HSE06 predicts that hydrogen at an interstitial site near the junction of monoclinic-phase HfO₂(001) and amorphous SiO₂ (in monoclinic-phase HfO₂ at 2.3 Å from interface 2, the +1 state bonding to 1 O and the -1 state to 2 Hf) (remark: one site in one model; its depth differs with its charge; this method missed its lab check) has a height of the +1/-1 charge-state transition level above the valence band maximum of monoclinic HfO₂ of 4.34 eV, a (+1/-1) defect level below E_C of monoclinic HfO₂ of 1.35 eV, a +1/-1 CTL referenced to the VBM of amorphous SiO₂ of 4.94 eV and a (+1/-1) charge transition level below the CBM of amorphous SiO₂ of 2.53 eV.